{"compound": "(101)-oriented alpha-cristobalite SiO₂ with 4.9 Q3 Si-OH surface sites per nm²", "system": "band of the symmetric N-C stretch of CH3 bonded to N (2 modes per cell) at the reacting site after the step O-SiMe3* + ZrCp(NMe2)3 → O-Zr(C5H5)(NMe2)2* + SiMe3(NMe2) (earlier: SiMe3(NMe2) binds at O-H and loses NMe2 as HNMe2), 1.6 nm² surface cell", "method": "r2SCAN+rVV10", "remark": "such values missed their lab check in r2SCAN+rVV10; the product may have lower forms", "position of the band's lowest-lying mode in the harmonic approximation [cm⁻¹]": 935, "ν̃_harm of the band's highest-wavenumber component [cm⁻¹]": 952}
{"compound": "(0001)-oriented β-Si₃N₄ with 6.0 NH₂ and 6.0 NH surface species per nm²", "system": "band of the Si-N stretch of NH2 bonded to Si (mixed with the motion of the slab's own bonds; 7 modes per cell) at the reacting site before the step N-H* + MoCl5 → N-MoCl4* + HCl, 1.5 nm² surface cell", "method": "r2SCAN+rVV10", "remark": "such values missed their lab check in r2SCAN+rVV10", "position of the band's lowest-lying mode in the harmonic approximation [cm⁻¹]": 824, "ν̃_harm of the band's highest-wavenumber component [cm⁻¹]": 851, "harmonic wavenumber for polarization perpendicular to the surface [cm⁻¹]": 851, "harmonic wavenumber for an electric field parallel to the surface [cm⁻¹]": 831}